compound; space group; case; functional; remark; result
La3GaO6; Cmc21; start: r²SCAN; G0W0 from r²SCAN; -; "minimum over k of E_c(k) − E_v(k) in r2SCAN-based G0W0 6.32 eV; difference between the direct and fundamental band gaps (G0W0 from r2SCAN) 0.20 eV"
Bi2TeO6; Cmce; (131) surface; r2SCAN meta-GGA; with the H2O split; H2O adsorption energy at a metal or metalloid cation site -2.24 eV
Ni2Te3O8; C2/c; -; r2SCAN meta-GGA; -; atomic volume 14.1 Å^3/atom
Ga2TeSe2; Cc; -; r²SCAN+rVV10; -; calculated direct band gap 0.93 eV
platinum digermanide; Pnnm; (101) facet; the study of adsorption in BEEF-vdW (on RPBE's structures); -; standard deviation σ_BEEF of the binding energy of adsorbed CO 0.12 eV
Au2SbS2; C2/m; -; r²SCAN+rVV10; -; atomic volume 24.2 Å^3/atom
Y4HfN5; Immm; -; DFT-LDA; -; "shear modulus 149 GPa; Young modulus 359 GPa"
Ac5Tc2O12; C2/m; -; r2SCAN meta-GGA; -; net spin moment 0.00 μB/atom